| formula | space group | case | method | remark | result |
|---|---|---|---|---|---|
| α-cristobalite SiO2(101) surface with 4.9 single silanol groups per nm² | - | O atom (in a molecule with no bond to the surface; bonded to C; accepting 2 H bonds from O) of intact adsorbed 2,2,6,6-tetramethyl-3,5-heptanedione (enol), surface concentration Γ = 0.61 nm⁻² | HSE06 ΔSCF on r²SCAN+rVV10 geometries | its lab check passed, but had no case like this | O 1s XPS binding energy referred to the vacuum level of the surface before adsorption and calibrated to a single measured peak 537.72 eV; ΔEB(O 1s) relative to the substrate line -0.23 eV |
| gaseous RhCp(PMe3) | - | name: (cyclopentadienyl)(trimethylphosphine)rhodium | ωB97M-V without VV10//ωB97X-D3(BJ) | not checked against measurements; a ground state's spin is unsure | isotropic static electronic polarizability 23.7 Å^3 |
| Ta(CH3O)4(a) → Ta(CH3O)3(a) + CH3O(a) at the Si-terminated TaSi2(10-12) surface | - | - | RPBE//rev-vdW-DF2 | this method puts whole depositions too far uphill; the surface itself rearranges | reaction energy with each species adsorbed separately 0.24 eV |
| gaseous RuO2(SiH3O)2 | - | - | ωB97M-V//ωB97X-D3(BJ) | - | 2S + 1 of the lowest-energy spin state 1 |
| MeOH adsorbed on Si0.5Ge0.5(100), with OH on each dimer's Si and H on its Ge, on alternate sides of the row | - | intact molecule, surface coverage 0.82 nm^-2 | r²SCAN+rVV10 | not checked against measurements; one random arrangement of the alloy | adsorption energy (negative if bound) -0.71 eV |
| Cu | Fm-3m, cubic | cleavage fracture on a (111) plane decorated with Os_Cu substitutional defects, Os areal density 4.52 nm⁻², i.e. 1 per 4 in-plane primitive cells, uncharged cell, interlayer spacing 2.06 Å at the cut | RPBE on rescaled r²SCAN geometries | the same calculation in r2SCAN missed its lab check; may be of another magnetic state | change in relaxed ideal work of fracture per Os atom (energy at the new surface minus that in the bulk, negative if embrittling) 0.57 eV; relative change in relaxed work of separation with respect to the pure crystal 17.5 % |
| gaseous Sb(SiMe3)2 | - | name: bis(trimethylsilyl)antimony | binary-encounter-Bethe (BEB) theory on Hartree-Fock orbitals with an ωB97M-V threshold | not checked against measurements | ionization rate constant Kiz for Maxwellian electrons at Te = 2 eV 1.8e-15 m³/s; ionization rate constant Kiz for Maxwellian electrons at Te = 3 eV 1e-14 m³/s; ionization rate constant Kiz for Maxwellian electrons at Te = 5 eV 5.2e-14 m³/s; ionization rate constant Kiz for Maxwellian electrons at Te = 10 eV 2.3e-13 m³/s |
| strontium interstitial in amorphous Al2O3 | - | electron chemical potential at midgap | HSE06 on r²SCAN geometries | not checked against measurements; a learned potential made the glass | stable charge state q 2 e |
| the gas-phase addition OsO4 + SiH4 → OsH(O)3(SiH3O) | - | - | ωB97M-V//ωB97X-D3(BJ) | - | Eckart tunnelling factor κ at 100 °C for the highest TS 1.1; Eckart tunnelling factor κ at 200 °C for the highest TS 1.1; Eckart tunnelling factor κ at 300 °C for the highest TS 1.1; Eckart tunnelling factor κ at 400 °C for the highest TS 1 |
| an isolated pair of neutral Mg and Nb atoms | - | lowest electronic state found, relative to the separate atoms | scalar-relativistic CCSD(T) | not checked against measurements | pair potential V(r) at r = 0.25 Å 5708.4 eV; pair potential V(r) at r = 0.3 Å 3716.7 eV; pair potential V(r) at r = 0.35 Å 2548.1 eV; pair potential V(r) at r = 0.4 Å 1826.9 eV; pair potential V(r) at r = 0.45 Å 1348.3 eV; pair potential V(r) at r = 0.5 Å 998.0 eV |
| Ir(EtCp)(cod) adsorbed on Ir(111) precovered with 1.2 (EtCp) per nm² | - | 1.61 nm² cell, cod: 1,5-cyclooctadiene | r²SCAN+rVV10//rev-vdW-DF2 | the same calculation in rev-vdW-DF2 missed its lab check on clean surfaces; it binds differently on the clean surface | ΔE_ads relative to the clean surface (positive = weaker adsorption) 0.03 eV |
| bare NiSi (010) substrate (Pnma axes, b < a, c) | - | N atom (bonded to 3 H, and to Si of the surface) of intact adsorbed NH3, surface concentration Γ = 0.89 nm⁻² | r²SCAN+rVV10 | the thin slab distorts; the surface is metastable, as it has a lower form | N-H bond distance 1.02 angstrom; bond length between adsorbate N and surface Si 1.95 angstrom; height relative to the topmost heavy atom of the surface before adsorption 1.8 angstrom |
| CoSi2 | Fm-3m, cubic | Al dopant on a Co site (AlCo), Δμi ≤ 0 and vacancy E_f ≥ 0 as the only bounds on the rich limits, no limits from other compounds | PBEsol on r²SCAN geometries | not checked against measurements | heat of solution of bulk aluminum at the Co-rich limit 2.57 eV; heat of solution of bulk aluminum at the Si-rich limit 0.83 eV |
| breaking of the silicon-silicon bond in SiH2(OH)-Si(OH)3 (a molecular model of silicon) by the HF2⁻ ion in water | - | 3 additional explicit H₂O, etchant at 1 mol L⁻¹, alternative pathway (associative) rather than the lowest found | DLPNO-CCSD(T)/CBS//B3LYP-D4 plus ωB97M-V/SMD solvation | this method missed its lab check | Δ‡G at 25 °C (greatest increase from the reactants or any preceding local minimum) 92.1 kJ/mol |
| intact O2 molecule in the interstitial space of amorphous In–Ga–Zn oxide (In/Ga/Zn = 3/1/1) | - | site next to a void, relaxing at q = 0 to triplet O2 with no O–metal bonds | HSE | a learned potential made the glass; not checked against measurements, and a related check on crystals missed; one site in one model | effective correlation energy U 0.06 eV |
| amorphous phase of In-Ga-Zn-O with 1:4:1 cation stoichiometry | - | In atom (bonded to 5 O; to 6 O without the defect; 2.46 Å from the defect) at an O vacancy holding two H (charge 0; as two H on metals; the missing O was bonded to 1 In and 2 Ga; nearest metals Ga at 2.1 Å, Ga at 2.4 Å, In at 2.5 Å, Ga at 2.9 Å and Ga at 3.3 Å) | r²SCAN | not checked against measurements; a learned potential made the glass; with the core hole its sign may differ | In 1s binding energy shift in the initial-state approximation, relative to the In mean in the pristine film -0.02 eV; ΔEB(In 1s, initial state) with respect to the same site in the defect-free cell 0.26 eV |
| bare tungsten(110) | - | reaction [C2H3O2]* + HfCp(NMe2)3 → NMe2* + [C2H3O2]Hf(C5H5)(NMe2)2* (HfCp(NMe2)3 = (cyclopentadienyl)tris(dimethylamido)hafnium) at a full inhibitor layer of acetic acid (bound by AcOH → C2H3O2* + ½ H2; 7.4 per nm²), 1.48 nm² slab cell, gas phase at 10 Pa | transition-state theory on rev-vdW-DF2//r²SCAN+rVV10 | not checked against measurements; from a constrained structure, not a true saddle; with estimated vibrations | log10(k/s⁻¹) from the adsorbed state at 250 °C -72.9 |
| low-density a-InGaZnO4 (ρ = 5.24 g/cm³) | - | Ga atom (bonded to 4 O at 1.83 to 1.86 Å), quenched, defect-free, sample ID 2 | LAK on r²SCAN geometries | such values missed their lab check; a learned potential made the glass | ⁷¹Ga NMR quadrupolar coupling parameter C_Q 12.6 MHz |
| the gas-phase dissociation SiF2BrI⁻ → SiFBrI + F⁻ | - | - | ωB97M-V//ωB97X-D3(BJ) | not checked against measurements | fragmentation energy at 0 K 4.36 eV |
| one H atom on ML h-BN (freestanding, no defects) | - | in its as-landed position | r²SCAN+rVV10 | - | absolute height relative to the sheet midplane 2.62 angstrom; Bader charge q on the H atom 0.00 e; magnetic moment in the PAW sphere of H 0.38 μB; smallest separation between the guest hydrogen and any nitrogen atom of the host sheet 2.99 angstrom; smallest separation between the guest hydrogen and any boron atom of the host sheet 2.99 angstrom; maximum displacement of the membrane atoms 0.01 angstrom |
| rutile TiO2 with 2 Al_Ti and 1 V_O per 8-f.u. cell | - | lowest-energy configuration found, (001) film under -2% biaxial strain, space group Cm | r²SCAN+rVV10 | not checked against measurements | average Al bond length 1.860 angstrom; shortest Al bond length 1.780 angstrom; CN_eff(Al) 5.5; greatest distance of any Al atom from its ideal site 0.28 angstrom; average Ti bond length 1.918 angstrom; shortest Ti bond length 1.758 angstrom |
| V_O in an W(110)/a-Al2O3/W(110) stack with 6.2 extra O atoms per nm² | - | within the amorphous Al2O3 layer, d = 3.6 Å from the electrode's outermost plane, interface 2, 3 Al neighbours, 8.8×10¹³ cm^-2 | HSE | one site in one model; only metastable here | number of electrons donated to the metal gate by the defect, Bader partitioning 0.02; d_min(Al–Al) across the vacancy 2.71 angstrom |
| Y4Co3Ga16 | P4/mmm, tetragonal | crystal structure from r2SCAN | r²SCAN + SOC | - | G/A (ballistic) across (001) 0.0925 ×10¹⁵ S/m²; G/A (ballistic) across (100) 0.223 ×10¹⁵ S/m²; G/A (ballistic) across (110) 0.215 ×10¹⁵ S/m²; G/A (ballistic) across (101) 0.204 ×10¹⁵ S/m²; G/A (ballistic) across (111) 0.204 ×10¹⁵ S/m² |
| the gas-phase oxidative addition RhCl(PF3)2 + Si2H6 → Rh(SiH3)2Cl(PF3)2 | - | - | transition-state theory with Eckart tunneling on PW6B95-D3(BJ)//ωB97X-D3(BJ) | the same calculation in ωB97M-V missed its lab check on rates; in ωB97M-V at 300 °C it's limited by collisions, so only an upper bound; overstated, as the saddle lies below the reactants; may be far slower at low pressure | log10 k at 100 °C (high-pressure limit, k in cm³ molecule⁻¹ s⁻¹) -9.5; log10 k at 200 °C (high-pressure limit, k in cm³ molecule⁻¹ s⁻¹) -9.5; log10 k at 300 °C (high-pressure limit, k in cm³ molecule⁻¹ s⁻¹) -9.4; log10 k at 400 °C (high-pressure limit, k in cm³ molecule⁻¹ s⁻¹) -9.5 |
| 2H-WS2 | P6_3/mmc, hexagonal | Cl-vacancy pair (ClS–VS), 2H polytype, at the measured lattice, charge -1, atom: S with 3 W at 2.40 to 2.46 Å and 1 Cl at 3.10 Å, 3.1 Å from the defect | r²SCAN ΔSCF | such values missed their lab check, which had only other elements | binding-energy shift of the S 2p photoemission peak from its position in the defect-free material -0.65 eV; initial-state term of ΔEB(S 2p) (defective minus perfect crystal) -0.57 eV; screening contribution to the S 2p binding-energy shift with respect to the pristine crystal -0.08 eV |
| gas-phase dissociative electron attachment e⁻ + Ti(NMe2)(OH) → Ti(OH) + NMe2⁻ | - | - | PBE0-D3(BJ)//ωB97X-D3(BJ) | not checked against measurements; a ground state's spin is unsure | Eth (thermochemical, 0 K) 3.09 eV |
| the reaction SiH2N(CH3)2* → N(CH3)2* + SiH2* on Si-terminated NiSi2(111) | - | - | RPBE//rev-vdW-DF2 | not checked against measurements | reaction energy with each species adsorbed separately -0.12 eV |
| perovskite SrZrO3 | - | (001) film at 0% biaxial strain, space group Pnma | HSE06 on r²SCAN+rVV10 geometries | not checked against measurements | theoretical E_gap 5.3 eV |
| bare Ru(0001) | - | surface Ru atom (bonded to 9 Ru, and to C and Ru of the adsorbate; 0.1 Å above the adsorbate-free surface's top heavy atom; one of 2 alike) beside intact adsorbed RuCp2, coverage 0.99 per nm² | r²SCAN ΔSCF on r²SCAN+rVV10 geometries | its lab check passed, but had no case like this; partly dissociated, with a bond stretched by over 18%; at best metastable, as a reacted form is lower | Ru 3d5/2 binding energy (referenced to the Fermi level, calibrated to one measured line) 279.77 eV; ΔEB(Ru 3d5/2) relative to the substrate line -0.23 eV; initial-state part of BE(Ru 3d5/2) − BE(substrate Ru 3d5/2) -0.23 eV; final-state contribution to the Ru 3d5/2 core-level shift relative to the substrate peak 0.00 eV |
| NH2/NH-terminated amorphous Si3N4 (4.3 NH2/nm², 4.3 NH/nm²) | - | reaction N-H* + Ru(EtCp)2 → N-Ru(EtCp)* + EtCpH (Ru(EtCp)2 = bis(ethylcyclopentadienyl)ruthenium) at a full inhibitor layer of butanoic acid (bound by nPrCOOH + NH2* → C4H7O2* + NH3; 4.3 per nm²), less one molecule per cell,, 1.16 nm² slab cell, gas phase at 10 Pa | transition-state theory on ωB97M-V//r²SCAN+rVV10 | not checked against measurements; an unconfirmed saddle; its edge-sharing tetrahedra may be unusually reactive; one patch of a glass that a learned potential made; the separated products may be too high; the slab has a lower form; with estimated vibrations | log10(r_net / s⁻¹) per site at 150 °C, competing reactions neglected -40.9; log10(r_net / s⁻¹) per site at 250 °C, competing reactions neglected -33.4; log10(r_net / s⁻¹) per site at 350 °C, competing reactions neglected -28.3 |
| monoclinic HfO2 | P21/c | Sc on Hf's site next to interstitial H, net spin 1 μB at charge -1 and 0 μB at charge -2 | HSE | one charge is never the lowest (negative U); the pair isn't bound at some charges; one vibration describes it poorly; from an extrapolated curve; such barriers missed their lab check, and real ones can be far lower | ΔEb for electron capture, q = -1 (classical, from potential energy curves along the configuration coordinate) 0.24 eV; nonradiative electron capture barrier in the Marcus approximation, charge state -1 before capture 0.00 eV |
| sapphire (Al2O3) | - | Cl-H pair (Cl(O)–H(i)), charge +1, spin 1/2, about C1 symmetry, nucleus: Cl with 4 Al at 2.14 to 2.26 Å, part of the defect, 3.64 Å from the atom with the most spin | HSE | this charge is never the stable one; the isotropic part lacks core polarization; in a test radical the isotropic part was over 25% off the all-electron value | smallest-magnitude principal value of the ³⁵Cl hyperfine tensor -0.22 MHz; chlorine-35 hyperfine interaction principal value of second-largest magnitude -0.48 MHz; largest-magnitude principal component of A(³⁵Cl) -0.51 MHz |